## OH-terminated α-cristobalite SiO2(101), 4.9 single SiOH/nm², reaction O-Hf(MeCp)2(OMe)* + H2O + H2O → O-Hf(MeCp)2(OH)* + MeOH + H2O (co-reactant's ligand exchange; following O-H* + Hf(MeCp)2Me(OMe) → O-Hf(MeCp)2(OMe)* + CH4; the grafted Hf is bonded to one O of the surface), 1.63 nm² cell
HSE06-D3(BJ)//r2SCAN+rVV10 results
remark: r2SCAN+rVV10 missed its lab check on barriers; a higher saddle may lie on the way
activation barrier (from the adsorbed state): 0.96 eV
transition-state energy (relative to the separated reactants): -0.23 eV
reverse barrier (from the adsorbed products): 0.16 eV
overall barrier (largest rise from any state to a later one, desorption included): 1.49 eV

## (2×1) phase of H-capped Si(001), reaction GaCH3(g) + H* → GaH(CH3)* (insertion in a surface bond) at a surface Si atom, 2.36 nm² cell
HSE06-D3(BJ)//r2SCAN+rVV10 results
remark: not checked against measurements
activation barrier (from the adsorbed state): 0.90 eV
transition-state energy (relative to the separated reactants): 0.09 eV
reverse barrier: 1.44 eV